Within r2SCAN+D3(BJ), a sheet of Sb2S2Te (R3m) (1 monolayer) is found to have a calculated E_g of 1.13 eV. Within DFT (PBEsol), AlTa2Ti2C3 (P3m1) is found to have an elastic modulus C33 of 365.2 GPa, an elastic modulus C44 of 167.9 GPa and a Poisson's ratio (Hill) of 0.202. A neutral Hg vacancy in CdHgGeSe4 (I-4) (35-atom cell) was studied in DFT (r2SCAN), where its average outward breathing displacement of the defect's nearest neighbours equals -0.539 Å and its largest displacement of a host atom equals 0.642 Å. Within PET-OMAD-S (machine-learned potential), WRh3 (Pm-3m) is found to have a formation enthalpy of -0.25 eV atom⁻¹.